clean molybdenum (110) versus OH-terminated amorphous SiO2 (4.1 OH/nm²), initial uptake of MoOF4 after the inhibitor aniline (100 Pa; a full layer wherever it stays), precursor supplied at 10 Pa by transition-state theory on rev-vdW-DF2//r2SCAN+rVV10 (no better than guessing on published processes) (remark: this method missed its lab check on sticking probabilities; first steps on ideal surfaces, not a film's selectivity; one patch of a glass that a learned potential made; the limits are for a further step that takes 1 s or no time; the slab has a lower form; this approach missed its lab check on selectivity) -> lower bound on the base-10 logarithm of the uptake rate on Mo(110) relative to SiO2 at 250 °C -7.2, lower bound on the base-10 logarithm of the uptake rate on Mo(110) relative to SiO2 at 400 °C -6.8, lower bound on the base-10 logarithm of the uptake rate on Mo(110) relative to SiO2 at 550 °C -5.4, log10(uptake rate on Mo(110) / uptake rate on SiO2) at 250 °C, upper limit 0.7, log10(uptake rate on Mo(110) / uptake rate on SiO2) at 400 °C, upper limit -2.1, log10(uptake rate on Mo(110) / uptake rate on SiO2) at 550 °C, upper limit -1.6